Simulation summary

At the r2SCAN level, an O atom (bonded to 3 Ga and 1 Zn; to 3 Ga without the defect; 3.33 Å from the defect) at an O vacancy (charge +2; the missing O was bonded to 1 In, 1 Ga and 1 Zn; nearest metals Zn at 1.7 Å, Ga at 2.0 Å, In at 2.3 Å, Ga at 2.6 Å and Ga at 2.8 Å) in a-In–Ga–Zn–O with cation ratio In:Ga:Zn = 1:3:2 (remark: not checked against measurements; a learned potential made the glass; without the cell's charged background, about 0.2 eV higher per unit of positive charge; with the core hole its sign may differ) shows an initial-state O 1s binding-energy shift (relative to its element's mean in the defect-free film) of 0.49 eV and an initial-state O 1s binding-energy shift (relative to the same atom without the defect) of -0.06 eV.
According to ωB97M-V//r²SCAN+rVV10, WF₆ on the fluorinated (111) surface of bixbyite In₂O₃ carrying 3.4 bridging F atoms per nm² (coverage 0.56 per nm², reacted: split into WF5 (on In and O) and F (on In), 1 W-F bond opened) (remark: not checked against measurements; other products may be lower) has a reactive adsorption energy from the gas (negative if exothermic) of -2.21 eV.
According to r²SCAN+rVV10, SiMe3(NHSiMe3) adsorbed on fluorinated α-Al2O3(0001), with 15.3 bridging F per nm² (coverage 0.73 per nm², intact) has a deformation energy of the surface of 0.00 eV, a deformation energy of the adsorbate of 0.02 eV, an interaction energy of the deformed adsorbate and surface of -0.47 eV and a nonlocal dispersion term of the adsorption energy of -0.39 eV.
At the RPBE on r²SCAN geometries level, Fe on Al's site at the antiphase boundary on (110) in cubic NiAl [Pm3̄m] (with a shift of 1/2[1-11], after sliding sideways from the ideal structure) (remark: not checked against measurements) shows a segregation energy (on the site nearest the fault plane, negative if bound) of -0.101 eV.
According to r²SCAN+rVV10//rev-vdW-DF2, the Rh(C₂H₅)(PF₃)₂ + H → Rh(PF₃)₂ + C₂H₆ reaction with all species adsorbed on Rh(111) (remark: this method puts whole depositions too far uphill; the slab's lower magnetic state isn't used) has a reaction energy (each species adsorbed separately) of 0.28 eV.
According to optB88-vdW//rev-vdW-DF2, SiH₃Br adsorbed on the silicon-terminated (021) face of the C49 polymorph of TiSi₂ (a axis shortest, b axis longest) (remark: the same calculation in rev-vdW-DF2 missed its lab check on binding energies; some starts fell apart, so it may be short-lived) has a harmonic free energy of adsorption at 10 Pa (200 °C) of 0.86 eV, a harmonic free energy of adsorption at 10 Pa (300 °C) of 1.10 eV and a harmonic free energy of adsorption at 10 Pa (400 °C) of 1.33 eV.
According to r2SCAN, a Zn atom (bonded to 4 O; 3.76 Å from the defect) at interstitial H (charge -1; as H on metal; nearest metals Zn at 1.6 Å, Ga at 2.4 Å, Ga at 2.6 Å, Zn at 3.3 Å and Zn at 3.4 Å) in melt-quenched amorphous InGaZnO₄ (quench rate 270 K/ps) (remark: such values missed their lab check; a learned potential made the glass; usually not the lowest form at this charge; includes a lasting rearrangement of the glass) has a quadrupole coupling C_Q of ⁶⁷Zn of -25.3 MHz and a field-gradient asymmetry η of 0.65.
According to CCSD(T)//PBE0-D3(BJ), the gas-phase reaction Li(OEt) → Li(OH) + C2H4 (remark: not checked against measurements) has a reaction enthalpy at 298 K of 52.1 kJ/mol.
At the PBEsol level, randomly placed Al atoms on Mo sites in cubic Mo [Im3̄m] (6.0 per 100 lattice sites) shows a density of states at the Fermi level of 0.55 states/(eV atom).
According to harmonic transition-state theory on r²SCAN+rVV10//rev-vdW-DF2, the reaction O2* → 2 O* on Ru(10-15) precovered with 5.9 C2H5 per nm² (1.35 nm² cell) (remark: the same calculation in rev-vdW-DF2 missed its lab check on clean surfaces' barriers; the layer rearranges into a lower form than its reference; the layer has a lower arrangement that the search missed; the layer rearranges into a higher form than its reference, and a lower one may exist; the search may have missed a lower arrangement of the layer) has a log10 of the backward rate constant in s⁻¹ (300 °C, per site at unit coverages) of -19.4.
At the DD-RSH-CAM level, Mo on Ge's site in α-quartz GeO2 [P3121] (remark: a further charge may be stable) shows a highest stable charge of 2 e and a lowest stable charge of 0.00 e.
According to r²SCAN ΔSCF on r²SCAN+rVV10 geometries, an N atom (in C6H16NSi; bonded to 2 C and Si; accepting an H bond from O) of the adsorbed product of the step O-H* + SiMe3(NEt2) → O-SiMe2(NEt2)* + CH4 on amorphous SiO₂ with 4.1 OH groups/nm² (coverage 0.69 per nm²) (remark: its lab check passed, but had no case like this; one small patch, and a learned potential made the glass; the surface is metastable, as it has a lower form; the product may have lower forms) has a core-level N 1s binding energy (from the vacuum level of the adsorbate-free surface, calibrated to one measured line) of 404.08 eV.
At the HSE06 level, self-trapped holes (a peroxide at charge +2) in amorphous In-Ga-Zn oxide (In:Ga:Zn = 5:1:6) (mean over sites at the top of the valence band) (remark: a learned potential made the glass; not checked against measurements, and a related check on crystals missed) shows a transition level below conduction band (+2/0) of 1.40 eV and a transition level above valence band (+2/0) of 0.76 eV.
According to RPBE, a single Ir adatom on W(110) under 1.5% of biaxial compression (remark: not checked against measurements) has a hopping diffusion barrier in the easiest direction of 0.858 eV.
According to scalar-relativistic r²SCAN, a free pair of neutral scandium and palladium atoms (lowest electronic state found, relative to the separate atoms) (remark: not checked against measurements) has an interaction energy (0.6 Å apart) of 952.8 eV, an interaction energy (0.7 Å apart) of 539.3 eV, an interaction energy (0.8 Å apart) of 309.1 eV, an interaction energy (0.9 Å apart) of 183.1 eV, an interaction energy (1 Å apart) of 111.3 eV and an interaction energy (1.1 Å apart) of 68.19 eV.
According to r2SCAN, a Ga atom (with a share of the trapped electrons; neighbours O at 1.85, 1.89 and 1.92 Å; nearest metal In at 2.69 Å; 1.4 Å from the defect) at an O vacancy (charge 0; the missing O was bonded to 3 In and 1 Ga; nearest metals Ga at 1.4 Å, In at 1.8 Å, In at 2.3 Å, In at 2.9 Å and Ga at 3.7 Å) in a-In–Ga–Zn–O with cation ratio In:Ga:Zn = 3:2:1 (remark: such values missed their lab check; a learned potential made the glass; the structure isn't a minimum in HSE06) has a quadrupole coupling C_Q of ⁷¹Ga of -14.7 MHz and a field-gradient asymmetry η of 0.43.
According to r2SCAN, the Ru adatom on Os₂Al₃-structured Ru₂Al₃(110) with mixed Al–Ru termination (ideal cut) (remark: this method missed its lab check on pure metals' adatoms; its lowest form is Ru on Al's site plus Al adatom; uses lower magnetic states in which it wasn't relaxed; this ideal face wouldn't be stable in equilibrium) has a migration barrier counted from the lowest metastable state on its path (across [-110]) of 0.66 eV.
At the ωB97X-D3(BJ) level, gaseous Sn(CH2SiMe3)Cl3⁻ (doublet, anion of: trichloro(trimethylsilylmethyl)tin) shows a lowest Hirshfeld spin population on one Cl atom of 0.06 and a highest Hirshfeld spin population on one Cl atom of 0.17.
According to DD-PBE0 on HSE06 geometries, the H–H complex (Hᵢ–Hᵢ) in beta-Si₃N₄ (charge -1, spin 1/2, about Cs symmetry, nucleus: Si with 4 N at 1.71 to 1.74 Å, 5.58 Å from the atom with the most spin) (remark: this charge is never the stable one) has a net spin on the atom (in its Voronoi cell) of 0.003 electrons.
At the HSE06-D3//r²SCAN+rVV10 level, AlMe3 adsorbed on hydroxylated MgO(111), with 13.1 bridging OH per nm² (coverage 1.09 per nm², intact) (remark: not checked against measurements; counts from the monomer, though the vapour can be largely dimers) shows an adsorption energy (negative if bound) of -1.87 eV.
At the PBEsol on HSE06 geometries level, a substitutional Cd impurity (CdSi) in Si (charge 0, spin 1, about C3v symmetry, nucleus: Si with 4 Si at 2.35 to 2.36 Å, 3.71 Å from the atom with the most spin, mean of 3 alike) (remark: the ground state is unsure; the isotropic part lacks core polarization) shows an isotropic ²⁹Si hyperfine coupling a of -5.00 MHz and an axial ²⁹Si hyperfine coupling b (A∥ = a + 2b) of -1.56 MHz.
At the transition-state theory on r²SCAN+rVV10 level, the reaction [C4H9N]H* + HfCp(NMe2)3 → [C4H9N]Hf(C5H5)(NMe2)2* + HNMe2 (HfCp(NMe2)3 = (cyclopentadienyl)tris(dimethylamido)hafnium) at a full inhibitor layer of butylamine (bound by BuNH2 + OH* → C4H10N* + H2O; 4.2 per nm²) on amorphous HfO2 with 6.7 OH per nm² (1.19 nm² cell, gas at 10 Pa) (remark: not checked against measurements; a higher saddle may lie on the way; one patch of a glass that a learned potential made; with estimated vibrations) shows a log10 of the net rate per site in s⁻¹, ignoring competing reactions (150 °C) of -33.3, a log10 of the net rate per site in s⁻¹, ignoring competing reactions (250 °C) of -28.3 and a log10 of the net rate per site in s⁻¹, ignoring competing reactions (350 °C) of -24.9.
At the ωB97M-V//ωB97X-D3(BJ) level, the gas-phase dissociation SiH2F(NsBu2)⁺ → SiH2(NsBu2) + F⁺ (remark: not checked against measurements) shows a dissociation energy at 0 K of 16.16 eV.
At the rev-vdW-DF2 level, WF₅ on tetragonal WSi₂(112) with Si termination (remark: this method missed its lab check on binding energies; some starts fell apart, so it may be short-lived) shows a harmonic free energy of adsorption at 10 Pa (200 °C) of -0.95 eV, a harmonic free energy of adsorption at 10 Pa (300 °C) of -0.65 eV and a harmonic free energy of adsorption at 10 Pa (400 °C) of -0.36 eV.